{"formula": "arsenopyrite-type RuAsS", "xc": "r2SCAN+rVV10", "shear modulus [GPa]": 117, "Young's modulus E [GPa]": 285}
{"formula": "NbRhGe", "sg": "F4̄3m", "xc": "r2SCAN+rVV10", "shear modulus [GPa]": 78, "Young's modulus E [GPa]": 207}
{"formula": "Cd₂GeTe₄", "sg": "I4̄", "xc": "r2SCAN+rVV10", "shear modulus [GPa]": 16, "Young's modulus E [GPa]": 41}
{"formula": "Ac₅Sn₃O", "sg": "P6₃/mcm", "xc": "r2SCAN+rVV10", "shear modulus [GPa]": 32, "Young's modulus E [GPa]": 81}
{"formula": "lithium vanadium disulfide", "sg": "P6₃/mmc", "xc": "r2SCAN+rVV10", "shear modulus [GPa]": 55, "Young's modulus E [GPa]": 129}
{"formula": "Li₃Mn₃Sn₂", "sg": "Cmmm", "xc": "DFT (r2SCAN)", "shear modulus [GPa]": 30, "Young's modulus E [GPa]": 75}
{"formula": "Y₃ONS₂", "sg": "C2/m", "xc": "DFT (r2SCAN)", "shear modulus [GPa]": 52, "Young's modulus E [GPa]": 131}
{"formula": "Mn3Ni2Rh", "sg": "P-3m1", "xc": "DFT (r2SCAN)", "shear modulus [GPa]": 94, "Young's modulus E [GPa]": 239}
{"formula": "Bi₂CdSe₂S₂", "sg": "R3̄m", "xc": "r2SCAN+D4", "shear modulus [GPa]": 19, "Young's modulus E [GPa]": 50}
{"formula": "BaLa₃LuSi₃O₁₃", "sg": "P6₃", "xc": "DFT (r2SCAN)", "shear modulus [GPa]": 58, "Young's modulus E [GPa]": 150}
{"formula": "CsAgIn₂Te₄", "sg": "P3₁21", "xc": "r2SCAN+rVV10", "shear modulus [GPa]": 13, "Young's modulus E [GPa]": 32}
{"formula": "La₂MgNS₂", "sg": "P3̄m1", "xc": "r2SCAN+rVV10", "shear modulus [GPa]": 52, "Young's modulus E [GPa]": 132}